Simulation summary

crystal  space group  system  functional  remark  result  measured
Sn3Y  Pm-3m  -  GGA-PBEsol  -  mean atomic volume 24.9 A^3/atom  -
C  Fd-3m  -3% axial strain along [001] at fixed cross-section  non-SCC DFTB (tight binding)  without LO-TO splitting  highest-frequency Γ mode without LO–TO splitting 1447 cm^-1  unstrained C (diamond, Fd-3m): highest zone-centre phonon = 1332 cm⁻¹ (single crystal, T2g, Raman)
SrZrZn4Sb4  P2/m  -  GGA-PBEsol  -  cell length a 6.959 angstrom; b lattice parameter 4.488 angstrom; mass per unit volume 6.370 g cm⁻³; mean nearest-neighbour distance 2.736 angstrom; β (conventional cell) 90.86 deg; distance from antimony to the closest atom in its first coordination shell 2.622 angstrom  -
Nb2LiNaO6  R3  -  PW91  -  theoretical energy band gap 3.18 eV  -
H4MgCdO4  -  two-dimensional crystal  HSE06@PBE  -  theoretical energy band gap 4.18 eV  -
Li2InAlTe4  I-4  -  GGA-PBE  -  mean atomic volume 32.1 A^3/atom  -
B1 NbC  -  +0.75% isotropic strain within the (001) plane  GGA-PBEsol  -  density of electronic states g(E) within roughly 0.2 eV on either side of the Fermi level 0.375 states/eV per atom; ⟨v_F⟩ 7.975 10⁵ m/s  -
SnZnPd2La2  Pc  -1.2% isotropic strain within the (100) plane  r²SCAN  -  mean atomic volume 23.7 A^3/atom  -
BiCuF4  R-3m  -  r²SCAN  -  ΔE_f -1.96 eV/atom  -
TiAs  Fm-3m  -4.5% isotropic strain within the (001) plane  PET-OMat-S (machine-learned potential)  without LO-TO splitting  highest-frequency Γ mode without LO–TO splitting 337 cm^-1  -
ZrTe5  -  two-dimensional crystal, ε_biax = +2.25% in plane  HSE  doubtful: the step to a band edge, which was taken from another method's bands, may not hold here  theoretical energy band gap 0.00 eV  -
AsGa2Al5N8  P-42m  -  vdW-DF  doubtful: it includes the strain energy of another functional's geometry  ΔE_f -0.98 eV/atom  -